Computed values

r2SCAN+rVV10 predicts that NaInTe2 (I4/mcm) has a crystallographic density D$_{x}$ of 5.29 g/cc, an energy above the convex hull of competing phases of -20 meV atom⁻¹ and a cohesive energy (E$_{coh}$) of 2.93 eV per atom. r²SCAN gives Ge3SbO8 (Immm) a total magnetic moment per atom of 0.00 μB/atom. r²SCAN gives LuNiC2 (Amm2) a G of 109 GPa and a Young's modulus (Y) of 272 GPa. DD-r2SCANH with spin-orbit coupling predicts that Mg$_{2}$Sb$_{3}$B$_{4}$F$_{25}$ (#1) has a calculated band gap E$_{g}$ of 8.51 eV. r²SCAN gives Fe7Ga5Al19 (Pm) a crystallographic density D$_{x}$ of 4.81 g/cc, an energy above the convex hull of competing phases of 25 meV atom⁻¹ and a cohesive energy (E$_{coh}$) of 3.88 eV per atom. r2SCAN+rVV10 gives the (01$\bar{1}$2) face of Pa-U-Mo-Re compound PaU$_{3}$MoRe (#156) a specific surface energy of 2.55 J/m2. r²SCAN predicts that the (104) face of Os$_{4}$AlSi$_{3}$ (osmium aluminum silicide) (#123) has a workfunction of 5.12 eV. r²SCAN gives the Y-Sc-Ti compound YScTi (#194) a formation energy of 0.18 eV per atom. Boltzmann equation in r2SCAN predicts that Ti$_{2}$SnO$_{6}$ (titanium tin oxide) (#162) has a ratio of coherence conductivity κ$_{c}$ to total lattice thermal conductivity κ$_{L}$ at 300 K (BTE with the r2SCAN functional) of 7.95 %, a ratio of κ$_{L}$ in the most conductive direction to that in the least conductive at 300 K (Boltzmann transport, r²SCAN) of 1.03, a smallest eigenvalue of the κ$_{L}$ tensor at 300 K (r2SCAN-BTE) of 7.73 W/m·K, an average phonon linewidth-to-frequency ratio at 300 K from the Boltzmann transport equation with r2SCAN of 5.70 % and an average lattice thermal conductivity at 300 K (r2SCAN) of 7.9 W/m·K. r²SCAN predicts that the (10$\bar{1}$4) face of Ta$_{2}$H$_{3}$ (tantalum hydride) (#167) has a specific surface energy of 0.77 J/m2. r2SCAN+D4 gives As$_{2}$TeSe$_{2}$ (#166) a K$_{0}$ of 37 GPa. time-dependent r2SCAN gives MoTc$_{2}$C$_{2}$ (molybdenum technetium carbide) (#194) a main EELS peak energy (TDDFT) of 28.2 eV. r2SCAN+U+rVV10 predicts that MnZr$_{2}$Cl$_{6}$ (manganese zirconium chloride) (#164) has a formation energy of -1.83 eV per atom. r²SCAN gives the (21$\bar{3}$0) face of Pt-Ga compound PtGa (#194) a specific surface energy of 1.24 J/m2. a photodiode's simulation (drift-diffusion, with HSE06's gap and AMSET on r2SCAN's bands) predicts that CaMgSnO$_{4}$ (calcium magnesium tin oxide) (#14) (wavelength: 193, thickness: 2000, diameter: 80, bias: 5, gap: HSE06, bands: semilocal) has a bandwidth (BW) as a photodiode of 6.42 GHz, a photodiode quantum efficiency (QE) at 193 nm of 100 %, a η × f$_{3dB}$ of 6.42 GHz and a photocurrent density at saturation of 643.8 A/cm². r²SCAN predicts that the Cu-Zn-In compound Cu$_{3}$Zn$_{3}$In (#107) has a transport spin polarisation P$_{t}$ (negative for minority spin) of 0.00 %, a smallest unscreened plasma frequency for any polarisation direction of 6.59 eV, a highest Drude plasma frequency along any direction of 8.58 eV, a product of bulk resistivity and electron mean free path of 11.0 10⁻¹⁶ Ω m², a (ρλ)_min (best transport axis) of 9.7 10⁻¹⁶ Ω m² and a highest ρλ among the transport axes of 14.8 10⁻¹⁶ Ω m². r²SCAN predicts that the Ag-Zn-Al compound Ag$_{3}$Zn$_{5}$Al$_{3}$ (#156) has a K$_{0}$ of 97 GPa. r²SCAN predicts that the (211) surface of Mn7Co (Im-3m) has a workfunction of 3.54 eV. Boltzmann equation in PET-MAD, on a structure that the potential relaxed and DFT didn't gives Cu$_{2}$Li$_{3}$SbTe (#115) (temperature: 300) a MLIP-predicted mean relative line width of the phonon modes at 300 K from the Peierls-Boltzmann equation of 11.46 %. r2SCAN+rVV10 gives the (011) surface of YCoWO6 (Pna21) (no spin) (remark: may be polar) a specific surface energy of 1.75 J/m2. r²SCAN gives the (01$\bar{1}$2) face of PrNdW$_{2}$N$_{6}$ (praseodymium neodymium tungsten nitride) (#146) (remark: may be polar) a specific surface energy of 1.76 J/m2. In the lab, BN (hexagonal (α-BN), P63/mmc) shows a band gap of 6.0 eV (approximate). GW (G₀W₀@r2SCAN) predicts that w-BN (P63mc) has a calculated band gap E$_{g}$ of 7.37 eV. r2SCAN+rVV10 gives MgGaF$_{3}$ (magnesium gallium fluoride) (#160) a volume per atom of 12.7 Å^3/atom. r2SCAN+rVV10 predicts that Si$_{2}$CN$_{4}$ (#36) has a total magnetic moment per atom of 0.00 μB/atom.